Calculated properties

r²SCAN run on BaCa2CuLa (space group P4/mmm, tetragonal) finished: imaginary part of the interband dielectric function at 0.5 eV = 46, imaginary part of the interband dielectric function at 0.75 eV = 35, imaginary part of the interband dielectric function at 1 eV = 30, imaginary part of the interband dielectric function at 1.25 eV = 25, imaginary part of the interband dielectric function at 1.5 eV = 18, imaginary part of the interband dielectric function at 2 eV = 11
r²SCAN run on GaRh2Y2 (space group C2/c, monoclinic) finished: imaginary part of the interband dielectric function at 3 eV = 15, imaginary part of the interband dielectric function at 5 eV = 6.8